Computed values

[RPBE] Ru adatom on the Al-terminated (111) surface of CsCl-type RuAl, non-reconstructed surface, lowest-γ termination (remark: the same calculation in r2SCAN missed its lab check on pure metals' adatoms; this ideal face wouldn't be stable in equilibrium; uses lower magnetic states in which it wasn't relaxed): activation energy for migration = 1.17 eV, diffusion activation energy including the defect formation energy, for the stoichiometric crystal at 300 °C = 1.41 eV